Calculated properties

crystal; symmetry; system; functional; remark; result
L12 PtAu3; Pm-3m; -; DFT-PBEsol; -; energy of formation 0.05 eV/atom
monoclinic Si6GeC5; Pm; -; DFT-r2SCAN; -; density of states within about 0.4 eV of the Fermi level 0.075 states/eV per atom
tetragonal Cu2ZnHfS4; I-4; neutral Zn_Hf defect, 32 atoms per supercell; DFT-PBEsol; -; "net spin moment of the cell 0.007 μB; largest spin moment on one atom 0.000 μB"
monoclinic W3MoS5TeSe2; Pm; -; DFT-PBE; doubtful; mean electron mass 0.71 m_e
tetragonal Ba2TiNbO6; P4/mmm; neutral Ti_Ba defect, 30 atoms per supercell; DFT-PBEsol; -; density of states within about 0.4 eV of the Fermi level 0.306 states/eV per atom
tetragonal TaNbSe8; P422; (110) surface plane, t_film = 12.5 Å; r²SCAN+D3(BJ)-ATM; doubtful: it includes the strain energy of another functional's geometry; surface energy 0.22 J/m2
PtCuAl4; Cmme; (110) surface, 8.9 Å film; DFT-PBE; -; "mean distance to the nearest neighbour 2.522 Å; distance between the film's outermost nuclei 7.425 Å; shortest distance between two atoms 2.477 Å"
orthorhombic SnSiO4; Immm; -; DFT-HSE06; -; theoretical band gap 3.76 eV
MnO (manganous oxide); -; (001) film, thickness ≈ 11 Å, Cu substituted for the outermost Mn; DFT-PBE; -; net moment 1.31 μB/atom
ε-titanium(II) oxide; -; -; r²SCAN+rVV10; -; density of states within about 0.4 eV of the Fermi level 0.162 states/eV per atom
PdTe2; P-3m1; Cl substituting for Te, under +0.8% of biaxial strain in the (0001) plane, 1 in 18; DFT-PBE; -; density of states within about 0.4 eV of the Fermi level 0.499 states/eV per atom
Hf2Zr2CN3; R-3m; O substituting for N (next to 3 Hf and 3 Zr), 8.33% O; DFT-PBE; -; density of states within about 0.4 eV of the Fermi level 0.283 states/eV per atom